the tantalum ruthenium nitride TaRu3N4 in P-3m1 was studied in DFT (PBE) (remark: doubtful), where its largest spin moment on one atom equals 0.223 μB.
A nanosheet of ordered W0.5Mo0.5VO5 (biaxially strained in plane by -0.5%) was studied in DFT (PBE), where its largest spin moment on one atom equals 0.888 μB, its energy relative to the unstrained cell equals 0.264 meV/atom and its mean in-plane stress, positive in tension equals -0.130 N/m.
Within PBE+D3(BJ), VMoSe2Te2 in P3m1 (on the lattice of TaMoSe2Te2) is found to have a largest spin moment on one atom of 0.857 μB.
Within PBE+U, C2 Mg1 Mn1 O6 in R-3 is found to have a largest spin moment on one atom of 4.660 μB.
Measurements on unstrained CoAl2O4 (spinel, Fd-3m) find an ordered moment of 1.9 μB (for Co, collinear, along [001]). cobalt blue (CoAl2O4) (uniaxial ε_[110] = -3.6%, ε⊥ = 0) was studied in DFT-LDA, where its largest spin moment on one atom equals 2.410 μB, its energy relative to the unstrained cell equals 14.49 meV/atom and its uniaxial stress, positive in tension equals -13.79 GPa.
the tungsten chromium oxide WCrO4 in P-421m (biaxial ε∥ = +3%, (110) plane) was studied in DFT (r2SCAN), where its largest spin moment on one atom equals 2.409 μB.
A nanosheet of S1 Se3 Sn1 V1 (biaxially strained in plane by +1.6%) was studied in DFT (PBE), where its largest spin moment on one atom equals 1.128 μB.
A nanosheet of chromium selenide CrSe2 was studied in HSEsol, where its largest spin moment on one atom equals 3.001 μB.